DFT results

- bare W(110), reaction Hf(NMe2)4 → C8H23HfN4* + H* (by C-H scission; Hf(NMe2)4 = tetrakis(dimethylamido)hafnium) at a full inhibitor layer of pinacolborane (bound by HBpin → BC6H12O2* + ½ H2; 2.7 per nm²), 1.48 nm² cell: r2SCAN+rVV10 reacting C-H distance at the transition state 1.85 Å, reacting H-W distance at the transition state 1.96 Å, reacting C-W distance at the transition state 3.18 Å
- clean Cu(111), reaction Ru(EtCp)2 → C14H17Ru* + H* (by C-H scission; Ru(EtCp)2 = bis(ethylcyclopentadienyl)ruthenium) at a full inhibitor layer of 1,2,4-triazole (bound by triazole → C2H2N3* + ½ H2; 5.4 per nm²), less one molecule per cell,, supercell area of 1.48 nm²: r2SCAN+rVV10 (remark: an unconfirmed saddle; the inhibitors move aside, over an unknown barrier) reacting C-H distance at the transition state 1.64 Å, reacting H-Cu distance at the transition state 1.65 Å, reacting C-Cu distance at the transition state 1.96 Å
- clean Ru(0001), reaction HfCp2Me2 → C12H15Hf* + H* (by C-H scission; HfCp2Me2 = bis(cyclopentadienyl)dimethylhafnium) at a full inhibitor layer of (dimethylamino)trimethylsilane (bound by SiMe3(NMe2) → SiC5H14N* + ½ H2; 1.9 per nm²), supercell area of 1.57 nm²: r2SCAN+rVV10 (remark: the inhibitors move aside, over an unknown barrier) reacting C-H distance at the transition state 1.50 Å, reacting H-Ru distance at the transition state 1.66 Å, reacting C-Ru distance at the transition state 2.07 Å